| Formula | Symmetry | Functional | Remark | Result |
|---|---|---|---|---|
| Sr-Ca-Au-Al compound SrCaAuAl | No. 38 | r²SCAN | metallic, and in good metals electrons carry most of the heat | carrier thermal conductivity at 300 K according to the Wiedemann–Franz law 21 W/(m·K); B/G 2.87; speed of longitudinal sound waves 3.17 km s⁻¹; shear wave velocity 1.54 km s⁻¹; mean sound velocity vm 1.74 km s⁻¹; T_Debye 168 K; minimum lattice contribution to the thermal conductivity 0.37 W/(m·K) |
| Ba2MnSbSe5 | No. 36 | r2SCAN+rVV10 | - | V/N 29.0 A^3/atom |